DFT results

an As dangling bond (backed by three Ga) with added F near the interface of HfO2 on GaAs(110), 1.1 Å into the GaAs from interface 2, the lower (110) face of GaAs against HfO2 / r2SCAN (remark: one site in one model; shallow levels aren't counted; a lower structure may be missing; the passivant doesn't stay bonded at the defect; the defect moves or rebonds away from this site; its depth differs with its charge) / most stable defect charge state with the Fermi energy at the valence-band maximum of GaAs: -1 e / most stable defect charge when the Fermi energy is at the bottom of the GaAs conduction band: -2 e